Simulation summary

Within SevenNet-l3i5 (machine-learned potential), ordered Sn₀.₄Ge₀.₆Se₀.₄Te₀.₂S₀.₄ (Cm, no. 8) is found to have a shear modulus (Hill average) of 9.12 GPa, a Young's modulus (Hill average) of 24.20 GPa, a highest zone-centre vibration of the computed cell of 233.7 cm⁻¹, a Poisson's ratio (Hill average) of 0.326, a longitudinal speed of sound in a polycrystal of 2.650 km/s and a transverse speed of sound in a polycrystal of 1.346 km/s.
Within PET-OMAD-S (machine-learned potential), Pb₃SiGe₄ (P4̄3m, no. 215) is found to have a shear modulus (Hill average) of 16.67 GPa, a Young's modulus (Hill average) of 44.66 GPa, a highest zone-centre vibration of the computed cell of 313.6 cm⁻¹ and an energy of mixing from SiGe and PbGe in the F-43m structure of 40.59 meV/atom.